HSE06 predicts that ordered GaP₀.₇₅Sb₀.₂₅ in No. 121 has a calculated Eg of 1.60 eV. AFQMC predicts that cubic CaSiO₃ perovskite in No. 221 has a compression modulus of 246 GPa. In experiments on it, the bulk modulus is 232 GPa (perovskite, 298 K, isothermal). PBEsol gives HgAsP in No. 160 (remark: without LO-TO splitting) a highest-frequency Γ mode without LO–TO splitting of 417 1/cm. r2SCAN predicts that fcc Ag (biaxially strained by +0.75% in the (110) plane) has a calculated Eg of 0.00 eV. Experimentally, unstrained Ag (Fm-3m) has a band gap of 0 eV (a metal, no gap). HSE06 predicts that NbAl in No. 63 has a D(E) averaged from about 0.2 eV below to about 0.2 eV above EF of 0.232 states/eV per atom and a mean Fermi velocity ⟨vF⟩ of 5.601 10⁵ m/s. r2SCAN predicts that Li₃NbS₃Te in No. 160 (biaxially strained by +2% in the (0001) plane) has a static dielectric constant of 4.4. r2SCAN predicts that In₃SiCN₃ in No. 6 (in the Ga₃SiCN₃ lattice) has a calculated direct band gap of 2.164 eV. SevenNet-0 (machine-learned potential) predicts that PdAu₂Zn₂ in No. 166 (at 1.5 GPa) (remark: without LO-TO splitting) has a highest-frequency Γ mode without LO–TO splitting of 149 1/cm. PBEsol predicts that Nb₄CP₂N in No. 164 has a mean atomic volume of 13.2 Å3/atom. TASK gives CaPtSe₆ in No. 2 (remark: doubtful) a directionally averaged hole effective mass (harmonic mean) of 0.461 m₀. PBEsol gives ordered Mg₀.₂₅Zn₀.₇₅S₀.₅Se₀.₅ in No. 160 (+1% strain applied along the [0001] axis) a mean atomic volume of 21.7 Å3/atom. r2SCAN gives WPt₃In₂ in No. 123 a mean atomic volume of 16.8 Å3/atom.